GGA-PBEsol gives hexagonal BiK3 [P6_3/mmc] (at a pressure of 2 GPa) (remark: doubtful: the gap is so narrow that the bands may be inverted) an electron band mass of 0.07 m0.
As measured, SiO2 (amorphous) has an electron mass of 0.5 m_e (film, tunnelling effective mass, thermally grown thin oxide, Fowler-Nordheim tunnelling). BEEF-vdW gives SiO2 [P212121] an electron band mass of 0.54 m0.
MS2 gives Pb2GaNbO6 [Fm-3m] a hole effective mass (harmonic mean over directions) of 0.456 m0.
r²SCAN+D3(BJ) gives C2H6Mg [P2_1/c] a formation enthalpy of -0.16 eV per atom.